tetragonal Ni2AuZn intermetallic in I4/mmm, under biaxial strain of -1.5% in the (001) plane
functional: PBEsol+DMFT
computed VBM–CBM gap: 0.00 eV

monoclinic Pb6Ge4Se4TeS5 in Pm
functional: HSE06
computed VBM–CBM gap: 0.78 eV

tetragonal lead cadmium tin sulfide (Pb2CdSnS4) in P4mm
functional: HSE06
computed VBM–CBM gap: 0.23 eV

BaIrO2 in Cmcm, +2% biaxial strain in the (010) plane
functional: r2SCAN
computed VBM–CBM gap: 0.00 eV